Simulation summary

trigonal HfTaN$_{2}$ [P-3m1, no. 164] / OFR2 / electronic DOS in a window of about ±0.2 eV centered on the Fermi energy 0.411 states/eV per atom / mean Fermi velocity ⟨v$_{F}$⟩ 4.849 10⁵ m/s
orthorhombic Sc$_{3}$As$_{2}$S [Immm, no. 71] / HSE03 / electronic DOS in a window of about ±0.2 eV centered on the Fermi energy 0.251 states/eV per atom
monoclinic Sc$_{6}$Ge$_{2}$PTe$_{3}$ [C2/m, no. 12], (010) facet, 5.9-Å-thick slab / DFT-PBEsol / electronic DOS in a window of about ±0.2 eV centered on the Fermi energy 0.967 states/eV per atom
tetragonal Ba1 Ge2 Pd1 Si1 [#107], (100) slab, t_film = 9.0 Å / DFT (LDA) / electronic DOS in a window of about ±0.2 eV centered on the Fermi energy 0.439 states/eV per atom
tetragonal PdNiAu$_{6}$ [I4/mmm, no. 139], (100) facet, 8.1-Å-thick slab / HISS (remark: doubtful) / electronic DOS in a window of about ±0.2 eV centered on the Fermi energy 0.205 states/eV per atom
tetragonal CoGaGe [P4/nmm, no. 129], (100) facet, 3.9-Å-thick slab / DFT-PBEsol / electronic DOS in a window of about ±0.2 eV centered on the Fermi energy 1.094 states/eV per atom / spin polarization P close to the Fermi level -15.19 %
tetragonal CoPdNi$_{2}$ [P4/mmm, no. 123], (110) facet, 7.3-Å-thick slab / HSE12s (remark: doubtful: the cells may be in different spin or electronic states, so their differences needn't come from the stated change) / electronic DOS in a window of about ±0.2 eV centered on the Fermi energy 0.220 states/eV per atom / spin polarization P close to the Fermi level 3.82 % / max. atomic spin moment m$_{s}$ 2.441 Bohr magnetons
tetragonal Y$_{2}$ScTe$_{2}$ [P4/mbm, no. 127] / r²SCAN+SOC / electronic DOS in a window of about ±0.2 eV centered on the Fermi energy 0.812 states/eV per atom
HfPtPd$_{2}$, (100) surface slab, t$_{film}$ ≈ 10 Å, surface ∥ parent {110}_tet, Cu replacing the outermost Pd / DFT (r2SCAN) / electronic DOS in a window of about ±0.2 eV centered on the Fermi energy 0.510 states/eV per atom
tetragonal Co$_{4}$PdAl$_{5}$ [P4/mmm, no. 123], (101) facet, 5.5-Å-thick slab / hybrid DFT (HSE06) / electronic DOS in a window of about ±0.2 eV centered on the Fermi energy 0.249 states/eV per atom / spin polarization P close to the Fermi level -4.40 % / max. atomic spin moment m$_{s}$ 1.839 Bohr magnetons
hexagonal Ti$_{6}$Ga$_{2}$As [P-62m, no. 189], (10-10) facet, 18.1-Å-thick slab / DFT-PBEsol / electronic DOS in a window of about ±0.2 eV centered on the Fermi energy 1.024 states/eV per atom
rhombohedral Ba$_{2}$CuZn [R3m, no. 160], (11-20) facet, 6.7-Å-thick slab / DFT (r2SCAN) (remark: doubtful) / electronic DOS in a window of about ±0.2 eV centered on the Fermi energy 1.044 states/eV per atom
tetragonal Zr$_{3}$TiRh$_{4}$ [P4/mmm, no. 123] / DFT (r2SCAN) / electronic DOS in a window of about ±0.2 eV centered on the Fermi energy 1.026 states/eV per atom
tetragonal Mg$_{3}$TaPd$_{4}$ [P4/mmm, no. 123], (110) facet, 4.1-Å-thick slab / HSE12s (remark: doubtful) / electronic DOS in a window of about ±0.2 eV centered on the Fermi energy 0.561 states/eV per atom
Ta3TiC2Sn2 [P3m1], (11-20) surface, 8.0 Å film / HSEsol+SOC / electronic DOS in a window of about ±0.2 eV centered on the Fermi energy 0.394 states/eV per atom
tetragonal Fe$_{2}$NiGa [I4/mmm, no. 139], (100) facet, 3.5-Å-thick slab / LDA+SOC / electronic DOS in a window of about ±0.2 eV centered on the Fermi energy 1.082 states/eV per atom / max. atomic spin moment m$_{s}$ 2.379 Bohr magnetons / largest absolute orbital contribution to an atom's magnetic moment 0.060 Bohr magnetons
orthorhombic ZrNb$_{2}$Mo$_{2}$ [Cmcm, no. 63] / DFT (r2SCAN) / electronic DOS in a window of about ±0.2 eV centered on the Fermi energy 1.103 states/eV per atom
hexagonal CaPt$_{6}$B$_{2}$ [P6/mmm, no. 191], (10-11) facet, 3.6-Å-thick slab / hybrid DFT (HSE06) / electronic DOS in a window of about ±0.2 eV centered on the Fermi energy 0.254 states/eV per atom
tetragonal BaAu$_{2}$BiSb [P4/nmm, no. 129], (100) facet, 7.4-Å-thick slab / r²SCAN+rVV10 / electronic DOS in a window of about ±0.2 eV centered on the Fermi energy 0.389 states/eV per atom
SrPdAgAs2 [P4/nmm] / MS-B86bl / electronic DOS in a window of about ±0.2 eV centered on the Fermi energy 0.270 states/eV per atom
tetragonal LuFe$_{2}$Si$_{2}$ [I4/mmm, no. 139] / DFT (r2SCAN) / electronic DOS in a window of about ±0.2 eV centered on the Fermi energy 0.848 states/eV per atom
Y2Pd2In [P4/mbm], (100) surface, 15.3 Å film / HISS (remark: doubtful) / electronic DOS in a window of about ±0.2 eV centered on the Fermi energy 0.449 states/eV per atom
trigonal LaScPt$_{2}$Ge$_{2}$ [P-3m1, no. 164] / DFT-PBEsol / electronic DOS in a window of about ±0.2 eV centered on the Fermi energy 0.388 states/eV per atom / G$_{H}$ 56.76 GPa / aggregate Young's modulus Y (VRH) 147.8 GPa / single-crystal elastic constant C11 250.3 GPa / single-crystal elastic constant C12 119.1 GPa / single-crystal elastic constant C13 65.87 GPa
tetragonal ZrTa$_{4}$C$_{5}$ [I4/mmm, no. 139], (001) facet, 11.2-Å-thick slab / DFT (r2SCAN) / electronic DOS in a window of about ±0.2 eV centered on the Fermi energy 0.491 states/eV per atom
monoclinic TaW$_{2}$S$_{3}$Se$_{3}$ [Cm, no. 8] / DFT (LDA) / electronic DOS in a window of about ±0.2 eV centered on the Fermi energy 0.331 states/eV per atom
SrNi2In2, (001) film, about 10 Å thick (on the ordered crystal's own axes), with Tl for the outermost In / HISS+SOC (remark: doubtful) / electronic DOS in a window of about ±0.2 eV centered on the Fermi energy 0.406 states/eV per atom
YCoAl$_{2}$, (001) surface slab, slab thickness of about 14 Å / DFT (LDA) / electronic DOS in a window of about ±0.2 eV centered on the Fermi energy 0.641 states/eV per atom
hexagonal Ti$_{3}$Ni$_{3}$GeSi$_{2}$ [P-62m, no. 189], (10-10) facet, 21.0-Å-thick slab / DFT (r2SCAN) / electronic DOS in a window of about ±0.2 eV centered on the Fermi energy 0.607 states/eV per atom
hexagonal SnTe [P6$_{3}$/mmc, no. 194] / DFT-PBEsol / electronic DOS in a window of about ±0.2 eV centered on the Fermi energy 0.198 states/eV per atom / mean Fermi velocity ⟨v$_{F}$⟩ 6.653 10⁵ m/s
orthorhombic CrCo [Pmma, no. 51], (001) facet, 8.6-Å-thick slab / DFT-PBEsol / electronic DOS in a window of about ±0.2 eV centered on the Fermi energy 1.161 states/eV per atom
HfTa$_{2}$Al$_{2}$, (100) surface slab, around 11 Å in thickness, indices relative to the ordered structure's axes, outermost Al exchanged for In / mBEEF / electronic DOS in a window of about ±0.2 eV centered on the Fermi energy 0.919 states/eV per atom
orthorhombic PuPt [Cmcm, no. 63], (001) facet, 8.5-Å-thick slab / DFT (LDA) / electronic DOS in a window of about ±0.2 eV centered on the Fermi energy 4.468 states/eV per atom / spin polarization P close to the Fermi level 87.83 % / max. atomic spin moment m$_{s}$ 4.979 Bohr magnetons